DFT results

1. amorphous ternary oxide containing gallium and zinc in a mole ratio of 2 to 1, O atom (bonded to 1 Ga and 3 Zn at 1.86 to 2.09 Å), quenched, defect-free, sample ID 1: LAK on r2SCAN geometries (remark: such values missed their lab check; a learned potential made the glass) electric quadrupole coupling constant C_Q of the O-17 nucleus 2.25 MHz
2. orthorhombic Hf0.5Zr0.5O2 MIM capacitor with (001)-oriented W electrodes and one O replaced by C, interface 1, first electrode layer from the oxide, 2 hafnium and 1 tungsten neighbours, N = 7.5×10¹³ cm⁻²: PBEsol (remark: one site in one model; the defect moves or rebonds away from this site; not checked against measurements) formation energy at the electrode Fermi level, referenced to graphite and molecular O2 3.74 eV
3. a-InGaZnO (In:Ga:Zn = 5:1:3), In atom (bonded to 5 O; 3.59 Å from the defect) at an O vacancy holding one H (charge +1; as H on metal; the missing O was bonded to 3 In and 1 Ga; nearest metals Ga at 1.8 Å, In at 2.2 Å, In at 2.3 Å, In at 2.3 Å and In at 3.4 Å): LAK on r2SCAN geometries (remark: such values missed their lab check, which had only other elements; a learned potential made the glass) ¹¹⁵In nuclear quadrupole coupling constant (C_Q) -344 MHz
4. gas-phase reaction GeMe4 + H2O → GeMe3(OH) + CH4: r2SCAN-D4//PBE0-D3(BJ) (remark: not checked against measurements; the barrier from the reactants' complex may be much higher) one-step barrier height in enthalpy at 298 K with respect to the free reactants 185.7 kJ/mol
5. a-InGaZnO (In:Ga:Zn = 2:1:3), In atom (bonded to 5 O; 3.78 Å from the defect) at an O vacancy (charge 0; the missing O was bonded to 2 In and 2 Zn; nearest metals Zn at 1.6 Å, In at 1.7 Å, In at 2.4 Å, Zn at 2.4 Å and Zn at 3.7 Å): r2SCAN (remark: not checked against measurements; a learned potential made the glass; with the core hole its sign may differ) initial-state contribution to the In 1s binding energy shift from the average over In atoms in the defect-free film 0.18 eV, defect-induced initial-state shift in the In 1s binding energy of the same atom -0.13 eV
6. the reaction NH3* + Br* → NH2* + HBr* on Al-terminated γ-TiAl(110): rev-vdW-DF2 (remark: not checked against measurements) surface reaction energy ΔE, each adsorbate in its own cell 1.02 eV
7. Ga single atom on freestanding 1H-MoS2 (monolayer) with a 21.8° tilt grain boundary of 5-7 dislocation cores and Mo-Mo bonds: r2SCAN+rVV10 (remark: this method missed its lab check) E_sheet + E_free atom − E_sheet+atom at the most stable site 2.86 eV, energy at the penetration transition state, referenced to the free atom -2.47 eV, most favorable site energy measured from bulk gallium 0.17 eV, relative energy of the pass-through transition state (zero: Ga atom in its bulk) 0.57 eV, ΔE_min (ref. adatom on pristine sheet) -1.45 eV, transition-state energy for passing through the sheet, relative to an adatom on the pristine sheet -1.05 eV
8. TiO2 in the rutile structure with Al on 2 of the Ti sites and 1 O site left vacant in 8 formula units, most stable structure found, P1 symmetry, monodomain (101) film epitaxially constrained to MoO2, axes referred to ideal rutile, evaluated at fixed strain and 0 K: PBEsol (remark: the same calculation in r2SCAN+rVV10 missed its lab check; the cell is polar, so this may be a frozen ferroelectric's response; undoped rutile TiO2 comes out much too soft) directionally averaged static relative permittivity εr 65.2, zero-frequency dielectric constant for E ⊥ film plane 76.8, static κ along the a axis 35.7, total (electronic + ionic) dielectric constant along b 41.8, static dielectric tensor component εcc 118
9. gaseous MoO2HCl, name: chlorohydridodioxomolybdenum: binary-encounter-Bethe (BEB) theory on Hartree-Fock orbitals with an ωB97M-V threshold (remark: not checked against measurements; Hartree-Fock's electronic state may differ from DFT's) ionization rate constant Kiz for Maxwellian electrons at Te = 2 eV 8.8e-17 m³/s, ionization rate constant Kiz for Maxwellian electrons at Te = 3 eV 1e-15 m³/s, ionization rate constant Kiz for Maxwellian electrons at Te = 5 eV 8.8e-15 m³/s, ionization rate constant Kiz for Maxwellian electrons at Te = 10 eV 5.5e-14 m³/s
10. the gas-phase dissociation SiMe3(NMe2) → SiMe3 + NMe2: ωB97M-V//ωB97X-D3(BJ) (remark: not checked against measurements) 0 K bond dissociation energy 4.13 eV
11. WF6 + Al(C2H5)3 → W(C2H5)F5 + Al(C2H5)2F (gas-phase ligand exchange): ωB97X-D3(BJ) entropy change from separated reactants to the transition state on the singlet potential energy surface at 298 K and 1 bar -179.7 J/(mol K), ZPE contribution to ΔH‡ relative to the separated reactants on the singlet surface 7.5 kJ/mol
12. aqueous cleavage of the Si-H bond of Si(OSiH3)(SiH3)(OH)-H (a cluster model of silicon with oxygen) by OH⁻, explicit solvation by 3 further H2O, 1 mol dm⁻³ etchant, by an associative mechanism: r2SCAN-D4/SMD//B3LYP-D4 (remark: this method missed its lab check; in ωB97M-V/SMD it lies below a neighboring minimum, so is no barrier from that side) ΔG(separated reactants → H-transfer TS3) at 25 °C -8.9 kJ/mol
13. gas-phase negative ion formation via e⁻ + CuCl(OH2) → Cu(OH2) + Cl⁻: ωB97M-V//ωB97X-D3(BJ) (remark: not checked against measurements) 0 K thermochemical limit for the reaction 1.16 eV
14. solid Al3(OMe)3Cl6, molecular crystal in the P21/c structure, primitive cell of 4 formula units: r2SCAN+rVV10//rev-vdW-DF2 (remark: the same calculation in rev-vdW-DF2 missed its lab check on differences between like compounds; melting and decomposition are ignored) log10 VP (Pa, 25 °C) -3.3, log10 VP (Pa, 75 °C) -0.4, log10 VP (Pa, 125 °C) 1.8, log10 VP (Pa, 175 °C) 3.5, T_sub(P_vap = 1 Torr) 407 K
15. O-site F dopant in amorphous InGaZnO (In/Ga/Zn = 2/1/2), host O site with Zn/Ga/In/In neighbours originally at 1.88/2.07/2.16/2.34 Å: HSE06 (relaxed in HSE06) (remark: a learned potential made the glass; not checked against measurements; one site in one model) energy of the oxygen vacancy filling reaction with half a molecule of F2 (defect charge 0 unfilled and +1 filled, Fermi level at the conduction band minimum, negative if favoured) -4.68 eV, energy of the oxygen vacancy filling reaction with half a molecule of F2 (defect charge +2 unfilled and +1 filled, Fermi level at the conduction band minimum, negative if favoured) -4.08 eV
16. bixbyite In2O3 [Ia-3], substitutional beryllium impurity at the indium site (BeIn), C2-symmetry indium site, net defect charge -1, beryllium relaxes away from the substitutional position: r2SCAN d(Be–O) for the 4th closest O atom among the neighbours of Be and of its initial site 2.91 angstrom, Be–O stretching force constant for the 4th nearest O among the neighbors of Be and of its initial site -1.1 eV/Å², d(Be–O) for the 5th closest O atom among the neighbours of Be and of its initial site 2.96 angstrom, Be–O stretching force constant for the 5th nearest O among the neighbors of Be and of its initial site -1.0 eV/Å², d(Be–O) for the 6th closest O atom among the neighbours of Be and of its initial site 3.14 angstrom, Be–O stretching force constant for the 6th nearest O among the neighbors of Be and of its initial site -1.0 eV/Å²
17. gas-phase reaction TiF4 + H2 → TiHF3 + HF: PBE0-D3(BJ) (remark: not checked against measurements; the saddle lies below the separated products) one-step barrier height in enthalpy at 298 K with respect to the free reactants 170.1 kJ/mol, ΔS_act at 298 K, 1 bar (one step, reactants at infinite separation) -99 J/(mol K)
18. gaseous EtOH⁺, doublet, cation of: ethanol: ωB97X-D3(BJ) ZPE 2.123 eV
19. He + Ru system (two neutral atoms in free space), lowest-energy state found, with respect to the isolated atoms: scalar-relativistic PBE0 (remark: not checked against measurements) energy relative to the separated atoms at R = 1.3 Å 3.534 eV, energy relative to the separated atoms at R = 1.4 Å 2.289 eV, energy relative to the separated atoms at R = 1.5 Å 1.605 eV, energy relative to the separated atoms at R = 1.6 Å 1.253 eV, energy relative to the separated atoms at R = 1.8 Å 0.794 eV, energy relative to the separated atoms at R = 2 Å 0.479 eV
20. bare AlN(10-10), band of the antisymmetric Al-N stretch of N bonded to three Al and Si (mixed with the skeletal bend at Al bonded to four N; one mode per cell) at the reacting site after the step SiMe3(NMe2) → SiMe3* + NMe2*, lateral cell size 0.9 nm²: PBEsol (remark: the product may have lower forms) mean bond length ⟨r⟩ of the stretching bonds 1.930 angstrom
21. aqueous complexation equilibrium VO2(H2O)4⁺ + C6H6O2 = VO(C6H5O2)(OH)(H2O)2⁺ + 2 H2O, ligand, in any protonation state: catecholate: r2SCAN-D4/SMD//B3LYP-D4 with 12 explicit outer waters (remark: not checked against measurements, and ωB97M-V/SMD's mean absolute error on binding constants is 1.8 log units) log10 equilibrium constant (25 °C) 4.7
22. SiH3SiH2 adsorbed on Mo(110) with an F precoverage of 10.7 nm⁻², simulation cell of 1.12 nm² in the surface plane: rev-vdW-DF2 (remark: the layer rearranges into a higher form than its reference, and a lower one may exist; the layer has a lower arrangement that the search missed) closest Si(ads)–Mo(surf) contact 2.50 angstrom, closest H(ads)–Mo(surf) contact 1.84 angstrom, longest silicon-hydrogen bond length in the adsorbate 1.74 angstrom, Si–Si bond distance in the adsorbate 2.35 angstrom
23. AlMe2Cl adsorbed on α-cristobalite SiO2(101) with 4.9 F per nm², molecular adsorbate, areal density 0.61 nm⁻²: r2SCAN+rVV10 Q_Bader(adsorbate), net 0.05 e, adsorption-induced vacuum level shift 0.09 eV
24. gaseous NbOCl2, name: dichlorooxoniobium: ωB97X-D3(BJ) harmonic normal-mode frequency no. 1 of 6 counted from the lowest 27 1/cm, harmonic normal-mode frequency no. 2 of 6 counted from the lowest 101 1/cm, harmonic normal-mode frequency no. 3 of 6 counted from the lowest 215 1/cm, harmonic normal-mode frequency no. 4 of 6 counted from the lowest 388 1/cm, harmonic normal-mode frequency no. 5 of 6 counted from the lowest 463 1/cm, harmonic normal-mode frequency no. 6 of 6 counted from the lowest 1074 1/cm